Calculated properties

cubic W (tungsten) (space group Im-3m), C in an interstitial site at the mixed dislocation with b = (1/2)⟨111⟩ and a 71° angle between line and Burgers vector, b = 1/2⟨111⟩, line direction ⟨111⟩, slip plane (110), defect spacing of 8.2 Å along the line; PBEsol; shortest interatomic distance to C at the core 2.08 angstrom; Loewdin partial charge of the carbon atom at the dislocation core -0.76 e; core-centre distance of the minimum-energy site 1.6 angstrom; excess Voronoi volume of its most stable site in the clean dislocation core 7.0 %